DFT results

Ga-adatom-stabilized clean GaN(0001)-(2×2) surface, reaction H2O(g) → OH* + H* (dissociative adsorption; OH goes to the Ga rest atom and H to the Ga adatom) at an adatom and the nearest rest atom (bare Ga and bare Ga), 1.05 nm² cell; r2SCAN+rVV10 (remark: not checked against measurements); pre-reaction adsorption energy, negative when bound: -1.39 eV; reaction energy from separated reactants to product: -1.75 eV
otherwise H-terminated Si(001)-(2×1), reaction Ge2H6(g) → GeH3* + GeH3* (dissociative adsorption) at the two atoms of one dimer (bare Ge and bare Ge), 2.36 nm² cell; rev-vdW-DF2//r2SCAN+rVV10 (remark: r2SCAN+rVV10 missed its lab check on barriers); Ea from the adsorbed state: 0.54 eV; saddle-point energy relative to the separated reactants: 0.07 eV; Ea,rev: 2.03 eV; overall barrier height, largest energy difference between any state and a later, higher one: 0.54 eV
Hf0.5Zr0.5O2:Mg (Pca2₁, 3.12% cation-site substitution, 1.56% of O sites vacant for charge balance), (001) film at -2% biaxial strain, one quasi-random Zr16Hf15MgO63 cell, single domain, axis 1 the long one and 3 along the polarization as counted from fluorite; DFT (LDA) (remark: not checked against measurements); second-order elastic constant C11: 445 GPa; second-order elastic constant C22: 403 GPa; second-order elastic constant C33: 426 GPa; second-order elastic constant C23: 158 GPa; second-order elastic constant C13: 153 GPa; second-order elastic constant C12: 211 GPa
zinc-blende aluminum antimonide, chromium interstitial defect; DD-RSH-CAM; nearest-neighbor Cr-Al distance (charge state +1): 2.76 Å; nearest-neighbor Cr-Al distance (charge state 0): 2.73 Å
initially bare amorphous InGaZnO4, after replacing 6.0 O per nm² by 2 F each, 1.16 nm² cell; HSE06//r2SCAN+rVV10 (remark: one patch of a glass that a learned potential made); energy of the highest occupied electronic state in the slab's upper half, with the vacuum level at zero: -8.62 eV; E_LUMO − E_vac for the upper half of the slab: -5.22 eV
amorphous SiO2 with 2.1 OSiMe3 and 2.1 OH per nm², F atom (in F5Mo; bonded to Mo; one of 5 alike) of reacted MoF6 (split into CH3F5Mo (with CH3 from the slab, with no bond to the surface) and F (on Si)), coverage 0.69 per nm²; r2SCAN+rVV10 (remark: one small patch, and a learned potential made the glass; the surface is metastable, as it has a lower form; other products may be lower); bonded F–Mo distance: 1.84 Å; z coordinate relative to the highest non-hydrogen atom of the slab without adsorbate: 1.4 Å
V_Si at the Pd-terminated (10-11) surface of Fe2P-type Pd2Si, ideal cut, lowest-energy termination; DFT (r2SCAN) (remark: not checked against measurements; a lower path may exist; a lower form of the defect may exist; the crystal distorts easily, so it may depend on the cell); magnitude of the imaginary frequency at the saddle point, along [010]: 2.6 THz
MoP (molybdenum phosphide) (space group #187), isolated 1.11 nm thick (0001) slab, 7 atomic layers, both faces Mo-terminated, 300 K, current along [1-100]; RPBE on rescaled r2SCAN geometries (remark: not checked against measurements); ballistic Landauer conductance per unit width at μ − EF = -0.2 eV: 11.9 G₀/nm; ballistic Landauer conductance per unit width at μ − EF = -0.1 eV: 11.4 G₀/nm; ballistic Landauer conductance per unit width at μ − EF = +0.1 eV: 8.80 G₀/nm; ballistic Landauer conductance per unit width at μ − EF = +0.2 eV: 8.91 G₀/nm
polar o-phase (Pca21) ZrO2 (111) film with 5 layers of metal ions and vacuum on both sides, polar axis c, with 3 H2O taken up on each face per 46 Å² cell; r2SCAN+rVV10 (remark: not checked against measurements); mean Bader charge of the cations in cation layer 1 from the face the polarization points toward: 2.68 e; mean Bader charge of the cations in cation layer 2 from the face the polarization points toward: 2.68 e; mean Bader charge of the cations in cation layer 3 from the face the polarization points toward: 2.68 e; mean Bader charge of the cations in cation layer 4 from the face the polarization points toward: 2.68 e; mean Bader charge of the cations in cation layer 5 from the face the polarization points toward: 2.69 e
a-InZnO (In:Zn = 1:1), O atom (neighbours In at 2.12 Å (which has 5 O), In at 2.24 Å (6 O), In at 2.26 Å (5 O), In at 2.30 Å (6 O); 6.18 Å from the defect) at an O vacancy holding one H (charge 0; as H on metal; the missing O was bonded to 2 In and 2 Zn; nearest metals In at 2.0 Å, Zn at 2.1 Å, In at 2.2 Å, Zn at 2.3 Å and Zn at 3.0 Å); HSE06 on r2SCAN geometries (remark: a learned potential made the glass; it may ionize in a larger cell; this form is never the stable one in HSE06); s-channel spin population in the atom's projector augmented-wave sphere: 0.007 electrons; l = 1 projected spin population in the atom's PAW augmentation sphere: 0.060 electrons
AlN(10-10) (clean surface), surface Al atom (bonded to 3 N, and to C of the adsorbate; 0.1 Å below the adsorbate-free surface's top heavy atom) beside intact adsorbed CO, coverage 1.08 per nm²; r2SCAN ΔSCF on r2SCAN+rVV10 geometries (remark: its lab check passed, but had no case like this; its calibration, in a metal, may not carry over); aluminum 2p3/2 ionisation energy referred to the adsorbate-free surface's vacuum level after calibration against a single measured line: 78.11 eV
aqueous half-reaction [SnF(OH)3(H2O)2] + 2 H⁺ + 2 e⁻ ⇌ [SnF(OH)(H2O)2] + 2 H2O; ωB97M-V/C-PCM//B3LYP-D4 with no outer waters (remark: the same calculation in ωB97M-V/SMD missed its lab check); E° vs SHE: 0.30 V
gaseous BF2(OH), name: difluoro(hydroxy)borane; ωB97X-D3(BJ); B partial atomic charge (Hirshfeld): 0.39 e; least positive fluorine partial atomic charge (Hirshfeld): -0.16 e; highest net charge on an individual fluorine atom from Hirshfeld population analysis: -0.15 e; q_Hirshfeld(OH): -0.07 e
clean W(110), tetrakis(tert-butoxo)hafnium adsorbed on a full inhibitor layer of ethanol (bound by EtOH → C2H5O* + ½ H2; 6.7 per nm²), 1.48 nm² cell; transition-state theory on optB88-vdW//r2SCAN+rVV10 (remark: not checked against measurements; with estimated vibrations); log10 of the rate coefficient for molecular desorption in s⁻¹ at 150 °C: 9.0; log10 of the rate coefficient for molecular desorption in s⁻¹ at 250 °C: 11.2; log10 of the rate coefficient for molecular desorption in s⁻¹ at 350 °C: 12.8
aqueous cleavage of the Si-F bond of Si(OSiH3)3-F (a cluster model of fluorinated SiO2) by water (helped by F⁻), 3 further explicit waters, etchant at 1 mol/L, associative path; r2SCAN-D4/SMD//B3LYP-D4 (remark: this method missed its lab check); Gibbs free energy of association of the separated reactants into the reactant complex at 25 °C: 16.9 kJ/mol; Gibbs free energy change at 25 °C from the separated reactants to transition state 1 (Si-O bond-forming step): 46.8 kJ/mol; free energy of intermediate 1 (adduct) at 25 °C with respect to the separated reactants: 28.2 kJ/mol; relative Gibbs energy of TS2 (2 H transfers, 25 °C, separated reactants = 0): 33.5 kJ/mol; Gibbs free energy of the second intermediate (adduct) relative to the separated reactants at 25 °C: 31.3 kJ/mol; relative Gibbs energy of TS3 (Si-F scission, 25 °C, separated reactants = 0): 48.4 kJ/mol
the second transition state in the aqueous oxidation of the Si-Ge bond of SiH(SiH3)2-GeH3 (a cluster model of SiGe) by H2O2, 3 further explicit waters, etchant at 1 mol/L, multistep oxidation; at this point: Ge-O forms, Si-Ge breaks, O-O breaks and 2 H transfers; ωB97M-V/SMD//B3LYP-D4; Si-Ge WBO (bond to leaving group): 0.61; partial charge on the central Si from IAO population analysis: 0.43 e; IAO partial charge of the leaving germanium atom: 0.06 e